DFT results

We ran r2SCAN+U+rVV10 shifted to the HSE06 gap on RbCoRhCl6 [C2] and found that its refractive index at long wavelengths is 1.84, its electronic permittivity is 3.40, its refractive index at 589 nm is 1.90, its birefringence at long wavelengths is 0.053, its birefringence at 589 nm is 0.068 and its Abbe number is 20.
When ClFHg2In2 [#26] is calculated with r2SCAN+rVV10, the field gradient Vzz (Cl) is 1.97 ×10²¹ V/m², the field gradient's asymmetry (Cl) is 0.53, the quadrupole coupling size (Cl) is 3.90 MHz, the highest NQR line (Cl) is 2.04 MHz, the field gradient Vzz (F) is -4.90 ×10²¹ V/m² and the field gradient's asymmetry (F) is 0.13.